Nb4SiC2As in P-6m2 was studied in DFT (r2SCAN), where its quadrupole coupling size (As) equals 32.1 MHz and its highest NQR line (As) equals 16.0 MHz.